- β-molybdenum diboride: revPBE (remark: doubtful: it includes the strain energy of another functional's geometry) formation energy -0.43 eV per atom [measured: MoB2 (phase not stated): formation enthalpy -23 kcal/mol (298 K)]